DFT results

r2SCAN meta-GGA predicts that CaSnWO6 in P312 has an E_f of -2.40 eV per atom.
HSE06 hybrid DFT gives In3AlSbAs3 in Amm2 an E_f of -0.36 eV per atom.
HSE06 hybrid DFT predicts that La4Te3SeS3 in C2 (remark: doubtful: it includes the strain energy of another functional's geometry) has an E_f of -2.04 eV per atom.
GGA-PBEsol gives InBPSb in P21/m an E_f of 0.23 eV per atom.
r²SCAN+D3(BJ) predicts that V3MoS5Se3 in P3m1 has an E_f of -0.99 eV per atom.
MS1 predicts that Ge2NiCl6 in P-3 (remark: doubtful: it includes the strain energy of another functional's geometry) has an E_f of -0.78 eV per atom.
optB88-vdW predicts that TaIr2Cu in I4/mmm (remark: doubtful: it includes the strain energy of another functional's geometry) has an E_f of -0.48 eV per atom.
vdW-DF2 gives AlSbO4 in P3121 an E_f of -2.17 eV per atom.
DFT-LDA gives SrTa2O6 in C2/m an E_f of -3.33 eV per atom.
HSE06 hybrid DFT predicts that Zr5Li in P4/mmm (remark: doubtful: it includes the strain energy of another functional's geometry) has an E_f of 0.13 eV per atom.
r²SCAN+SOC gives PdIrGeSi in P4mm an E_f of -0.18 eV per atom.
RPA@r²SCAN predicts that Fe4SiGe3 in Im-3m has an E_f of 0.03 eV per atom.
r2SCAN meta-GGA gives Zn2Sb2O7 in C2/c an E_f of -1.43 eV per atom.
MACE-MPA-0 (machine-learned potential) gives MgVN2 in R-3m an E_f of -1.01 eV per atom.
PET-MAD-S 1.6 (machine-learned potential) predicts that BaSrZnF6 in Imm2 has an E_f of -3.55 eV per atom.
r²SCAN+D4 gives BaSiF6 in Fm-3m an E_f of -3.77 eV per atom. In experiments on BaSiF6 (R-3m), the formation enthalpy is -2894 kJ/mol (298 K).